Simulation summary

compound	symmetry	system	method	remark	result
TaTi3V6W2	R3m, #160	-	HSE12s	-	calculated energy gap 0.0 eV
PbBAsO5	P31, #144	neutral Vac_O defect (site 3 of 5), 24-atom cell, from the pure elements	MACE-MPA-0 (machine-learned potential)	-	ΔEf 1.6 eV
LaIr2Ge2	P4/nmm, #129	(1 0 0) slab, 4.3 Å film	HSE06	doubtful: it includes the strain energy of another functional's geometry	surface energy γ 1.4 J/m2
SrNi4Cu8	C2/m, #12	-	BEEF-vdW	-	electronic density of states near the Fermi level (within about 0.4 eV) 0.590 states/eV per atom
Ti2V2CN3	R-3m, #166	-	r2SCAN	-	heat of formation -1.3 eV atom⁻¹
Cs2Po5	C2/m, #12	(0 0 1) slab, 15.9 Å film	HSEsol	-	calculated smallest direct gap 0.431 eV
lutetium stannate (Lu2Sn2O7)	Fd-3m, #227	Ca_Lu defect, 1 in 8	HSE06	doubtful: it includes the strain energy of another functional's geometry	substitution energy 4.6 eV
SrRh2B2N	I4/mmm, #139	neutral B_N defect, 30-atom cell, from the pure elements	LDA	doubtful: it includes the strain energy of another functional's geometry	ΔEf 3.6 eV
Ta5WAl2C4	P-3m1, #164	neutral Vac_Ta defect (site 3 of 3), 48-atom cell	r2SCAN+SOC	-	electronic density of states near the Fermi level (within about 0.4 eV) 0.353 states/eV per atom
Ga3AlP2Sb2	R3m, #160	Cd_Ga defect (site 1 of 3), 1 in 12	PBEsol	-	electronic density of states near the Fermi level (within about 0.4 eV) 0.117 states/eV per atom
Mg3Y3Pd2Au	P-62m	-	PET-MAD-S 1.6 (machine-learned potential)	-	minimum optical phonon frequency ω_min at the Γ point (imaginary modes negative) 71.27 cm⁻¹
BiSb2Te4	R-3m, #166	-	rev-vdW-DF2	doubtful	electronic density of states near the Fermi level (within about 0.4 eV) 0.470 states/eV per atom
w-aluminium nitride	-	Ni_Al defect, 1 in 36	PBEsol	-	total magnetic moment per cell 3 μ_B; max. atomic spin moment ms 1.610 μ_B
Zr5Pt3	P63/mcm	Mo substituting for Zr (8-fold site), 1 in 20	HSE06	-	substitution energy 0.4 eV
CdHg3Mg4S2Se6	Cm, #8	-	PET-OMAD-S (machine-learned potential)	-	arithmetic mean of the Voigt and Reuss shear moduli 13.13 GPa; E_VRH 36.22 GPa; highest zone-center phonon frequency of the computed cell 337.6 cm⁻¹; mixing energy relative to Cd2Mg2SSe3 and Hg2Mg2SSe3 in the P3m1 structure -1.992 meV atom⁻¹; polycrystalline Poisson's ratio ν (Hill average) 0.379; isotropic aggregate VP 3.569 km s⁻¹
rhombohedral cadmium metastannate	-	Lu_Sn defect, 1 in 8	WC	doubtful: it includes the strain energy of another functional's geometry	substitution energy -2.9 eV